First-principles data

We ran r²SCAN on Ag7Au3Sn (P3m1) and found that its density of states at the Fermi level with spin-orbit coupling is 0.26 per eV per atom. We ran r²SCAN on intermetallic Hf$_{8}$AgZn$_{3}$ (P4/mmm) and found that its density of states at the Fermi level with spin-orbit coupling is 0.61 per eV per atom.